Q: What does r2SCAN+rVV10 give for the reaction BH* → B* + H* (decomposition of an adsorbed fragment; the group's H moves to a surface Si atom that is bonded to its site) bridging neighbouring atoms of two dimers in one row (Si and Si) on Si(001)-(2×1) with no spectator adsorbates around the reaction site (surface supercell of 2.36 nm²) (remark: its electronic state is in doubt; the surface rearranged as it relaxed)?
A: The d(H–Si) at the TS (bond formed) is 1.62 Å, the TS bond length of the B–H bond that is cleaved is 1.64 Å and the lower bound on ν‡ (imaginary mode, absolute value) is 846 cm-1.

Q: What does r2SCAN+rVV10 give for the reaction O-H* + Si2H6 → O-SiH3* + SiH4 on amorphous Si₂N₂O with surface coverages of 1.7 nm⁻² for NH₂, 3.4 nm⁻² for OH and 3.4 nm⁻² for NH (supercell area of 1.18 nm²) (remark: one patch of a glass that a learned potential made; the slab has a lower form)?
A: The dTS(H–Si) of the bond formed in the reaction is 2.18 Å, the dTS(Si–O) of the bond formed in the reaction is 1.80 Å, the dTS(O–H) of the bond cleaved in the reaction is 1.05 Å, the transition-state distance of the cleaved Si-Si bond is 2.74 Å and the lower limit on the imaginary-mode wavenumber at the TS is 421 cm-1.

Q: What does r2SCAN+rVV10 give for the reaction GeH4(g) + Cl* → H* + GeH3Cl(g) (exchange with a surface group; the two bonds swap partners) at a surface Si atom on Cl-covered Si₀.₅Ge₀.₅(001) 2×1 surface, epitaxially strained by −2.0% to match Si (surface supercell of 2.36 nm²) (remark: one random arrangement of the alloy)?
A: The d(H–Si) at the TS (bond formed) is 1.58 Å, the d(Ge–Cl) at the TS (bond formed) is 2.62 Å, the TS bond length of the H–Ge bond that is cleaved is 1.86 Å, the TS bond length of the Si–Cl bond that is cleaved is 2.45 Å and the lower bound on ν‡ (imaginary mode, absolute value) is 283 cm-1.